DFT results

B2GP-PLYP-D3(BJ)//ωB97X-D3(BJ) run on the gas-phase dissociation TaCl2(OH) → TaCl(OH) + Cl (remark: not checked against measurements; a ground state's spin is unsure) finished: bond dissociation energy at 0 K = 4.95 eV
HSE06 run on polar orthorhombic (Pca21) ZrO2 with Lu on 6.25% of the cation sites and Nb on 6.25% of the cation sites, stress-free, one quasi-random Zr28Lu2Nb2O64 cell finished: mean static permittivity (at fixed strain) = 25.6, static permittivity along the long axis a (at fixed strain) = 21.5, static permittivity along b (at fixed strain) = 27.9, static permittivity along the polar axis c (at fixed strain) = 27.5
r2SCAN + T-matrix and Boltzmann transport run on cubic AlAs, H_As center, charge state +2, off-center H, free-carrier scattering neglected, defect concentration 1×10²⁰ cm⁻³ (remark: this method missed its lab check on dopants that give free carriers; the defect's scattering is probably a little low) finished: mean phonon-defect scattering rate from the force-constant change alone (0.5 THz) = 0.088 ns⁻¹, mean phonon-defect scattering rate from the force-constant change alone (1 THz) = 1.9 ns⁻¹, mean phonon-defect scattering rate from the force-constant change alone (1.5 THz) = 22 ns⁻¹, mean phonon-defect scattering rate from the force-constant change alone (2 THz) = 160 ns⁻¹, mean phonon-defect scattering rate from the force-constant change alone (3 THz) = 100 ns⁻¹, mean phonon-defect scattering rate from the force-constant change alone (4 THz) = 99 ns⁻¹
HSE06 run on Si on Ti's site in a stack of amorphous HfO2 between TiN(001) electrodes with 5.2 more O per nm², 0.9 Å from the electrode's outer plane at interface 1, at a site bonded to 5 N + 1 O, 8.6×10¹³ per cm² (remark: one site in one model; the defect moves or rebonds away from this site; includes another atom's leaving its site; only its sign was checked against measurements) finished: shift of the electron barrier (positive if the effective work function rises) = -0.47 eV
ωB97X-D3(BJ) run on gaseous TaH5⁺, doublet, rearranged, cation of: tantalum pentahydride finished: Hirshfeld charge on the Ta atom = 0.98 e, least positive Hirshfeld charge on one H atom = -0.06 e, most positive Hirshfeld charge on one H atom = 0.10 e, Hirshfeld spin population on the Ta atom = 0.90, lowest Hirshfeld spin population on one H atom = 0.00, highest Hirshfeld spin population on one H atom = 0.05
LAK + defect scattering theory run on CuAl2 [I4/mcm], off-center H on the Cu site (remark: not checked against measurements) finished: residual resistivity in the dilute limit (averaged over directions) = 4.11 μΩ cm per at.%
HISS run on N on O's site in amorphous Ga2O3, at an O site originally bonded to Ga at 1.85 Å, Ga at 1.85 Å, Ga at 1.96 Å (remark: a learned potential made the glass; not checked against measurements, and a related check on crystals missed; a single hole may be bound too weakly; one site in one model) finished: effective correlation energy U = 0.71 eV
LAK on r2SCAN geometries run on amorphous In-Ga-Zn oxide (In:Ga:Zn = 4:2:3), O atom (bonded to 2 In and 1 Ga; 2.78 Å from the defect) at an O vacancy holding one H (charge +1; as H on metal; the missing O was bonded to 3 In; nearest metals In at 2.0 Å, In at 2.2 Å, In at 2.2 Å, Ga at 3.0 Å and Zn at 3.1 Å) (remark: such values missed their lab check; a learned potential made the glass) finished: quadrupole coupling C_Q of ¹⁷O = 5.62 MHz